First-principles data

[rev-vdW-DF2] MoO(OH)* → MoO* + OH* on Mo(321) (remark: this method puts whole depositions too far uphill): reaction energy at infinite separation of the adsorbed species = -0.47 eV